compound, system, functional, remark, result
SiH3SiH2SiH2 on Si-terminated C54 TiSi2(111) with preadsorbed N(CH3)2 (3.7 nm⁻²), 1.36 nm² cell, RPBE//rev-vdW-DF2, "the same calculation in rev-vdW-DF2 missed its lab check on clean surfaces; the layer rearranges into a higher form than its reference, and a lower one may exist; an adsorbed state may be short-lived", formation energy ΔEf with respect to gaseous SiH4 and H2 1.32 eV; ΔE_ads relative to the clean surface (positive = weaker adsorption) 0.89 eV
interstitial molecular O2 in amorphous gallium zinc oxide (Ga:Zn = 2:1), "at a site beside a void where it rests at charge 0 as a triplet O2 molecule, with O bonded to no metal, and O bonded to no metal, Fermi level at the conduction band minimum, against O2 gas", HISS, "a learned potential made the glass; not checked against measurements, and a related check on crystals missed; without dispersion; one site in one model", formation energy of the defect in the 0 charge state 0.30 eV; formation energy of the defect in the -1 charge state -0.27 eV; formation energy of the defect in the -2 charge state -1.87 eV
O vacancy defect near the interface of an amorphous SiO2 film with a β-Ga2O3(-201) substrate, "3.7 Å into the β-Ga2O3 from interface 1, at a site bonded to 3 Ga, Fermi level at the VBM of β-Ga2O3, against O2 molecules", HISS, one site in one model; not converged with the cell's size; not checked against measurements, "formation energy, charge state +1 1.67 eV"
Mg_Hf defect near the interface between amorphous HfO2 and the amorphous InGaZn4O7 beneath it, "0.7 Å into the amorphous HfO2 from interface 1, at a site bonded to 5 O, Fermi level at the VBM of amorphous InGaZn4O7, against hcp Mg and hcp Hf", HSE06, one site in one model; a hybrid's energy for a metal is a doubtful reference; not checked against measurements, "formation energy, charge state +1 4.52 eV; formation energy, charge state 0 5.75 eV; formation energy, charge state -1 7.63 eV"
interstitial H in amorphous In-W oxide (In:W = 14:1), "mean over sites, Fermi level at the conduction band minimum, against ½H2", HSE06 (relaxed in HSE06), "a learned potential made the glass; not checked against measurements; single trapped electrons weren't searched, and may be lower in hybrids", formation energy of the defect in the +1 charge state -0.98 eV; defect formation energy ΔEf(q = -1) with q = -1 limited to hydride geometries 1.28 eV
O atom adsorbed on Mo(321) at a Br precoverage of 6.3 nm⁻², 1.11 nm² cell, optB88-vdW//rev-vdW-DF2, the same calculation in rev-vdW-DF2 missed its lab check on clean surfaces, formation energy ΔEf with respect to gaseous H2O and H2 -1.48 eV; ΔE_ads relative to the clean surface (positive = weaker adsorption) 0.41 eV
Me-amd adsorbed on Co/Si-terminated CoSi2(110), "Me-amd: N,N'-dimethylacetamidinate", optB88-vdW//rev-vdW-DF2, the same calculation in rev-vdW-DF2 missed its lab check, "formation energy relative to CH4(g), NH3(g) and H2(g) 2.52 eV"
AlCpCl adsorbed on Al/Ru-terminated RuAl(110), -, RPBE//rev-vdW-DF2, "the same calculation in rev-vdW-DF2 missed its lab check; an adsorbate's ring lies on the surface, and has nearly left its metal; some starts fell apart, so it may be short-lived", "reaction energy to form it from solid aluminum and gaseous CH4, HCl and H2 4.09 eV"